{"formula": "orthorhombic Ni1 O4 Os1", "sg": "Cmmm", "case": "temperature: 300, mass of: Os, mass: 58.7", "xc": "Boltzmann equation in r2SCAN, with Os's mass set to 58.7", "remark": "without scattering by electrons or spins", "directionally averaged κ_L at 300 K from the r2SCAN phonon BTE with one element's mass altered [W/(m·K)]": 25.84, "largest principal value of the r2SCAN BTE lattice thermal conductivity tensor at 300 K with the mass of one element artificially altered [W/(m·K)]": 35.90, "lattice thermal conductivity along the least conductive direction at 300 K (BTE, r2SCAN, one element's atomic mass modified) [W/(m·K)]": 19.24, "r2SCAN-BTE phonon thermal conductivity anisotropy factor (highest/lowest direction) at 300 K after changing the atomic mass of one element": 1.87, "isotopically pure average lattice thermal conductivity at 300 K (r2SCAN, BTE, one element's mass changed) [W/(m·K)]": 26.31, "κ_L along a at 300 K (BTE, r2SCAN, one element's mass modified) [W/(m·K)]": 22.37}